(100)-oriented Ag$_{2}$SrTe$_{2}$ surface in #139, 4.2 Å slab / PBEsol / conduction band minimum below the vacuum level 3.47 eV
TeAsCl, neutral Te vacancy in a sheet, 36-atom cell / HSE06 (remark: doubtful) / conduction band minimum below the vacuum level 4.77 eV
Tl2S2Te in Cmc21, (110) surface, 11.9 Å film / mTASK / conduction band minimum below the vacuum level 2.16 eV
HfPtSe$_{3}$Te in #8, 2D sheet, N = 2 layers / HSE06+D3(BJ) (remark: doubtful) / conduction band minimum below the vacuum level 4.51 eV
(100)-oriented Ca$_{2}$O$_{4}$Pt surface in #55, 5.7 Å slab / HSE06 / conduction band minimum below the vacuum level 3.50 eV
SrCa3Ge2 in Pmc21, (010) surface, 9.0 Å film / PBEsol / conduction band minimum below the vacuum level 2.31 eV
Janus SSeSn, 2D sheet, N = 5 layers / r²SCAN+D3(BJ) (remark: doubtful) / conduction band minimum below the vacuum level 6.17 eV
(010)-oriented ordered CdS$_{0.5}$Te$_{0.5}$ surface in #26, 15.0 Å slab / MS1 / conduction band minimum below the vacuum level 4.25 eV
(010)-oriented Bi$_{2}$O$_{2}$Sr$_{2}$Te$_{3}$ surface in #12, 4.2 Å slab / r²SCAN+D4 / conduction band minimum below the vacuum level 3.09 eV
BaCaTe4 in P4/nbm, (100) surface, 6.9 Å film / HSE06 / conduction band minimum below the vacuum level 3.52 eV
(100)-oriented AuBr$_{4}$Fr$_{5}$ surface in #139, 7.8 Å slab / HSE06 / conduction band minimum below the vacuum level 1.89 eV
CsHg2GaTe4 in I222, (001) surface, 9.4 Å film / PBEsol+D3 / conduction band minimum below the vacuum level 3.65 eV